an O vacancy near the interface of SiO2 on Si0.75Ge0.25(110) at the in-plane lattice constant of Si (site in the amorphous SiO2 film, 4.3 Å off interface 1, CN = 2 (Si)) was studied in HSE06 hybrid DFT (remark: one site in one model; shallow levels aren't counted), where its sole stable charge state within the Si0.75Ge0.25 band gap equals 0.00 e.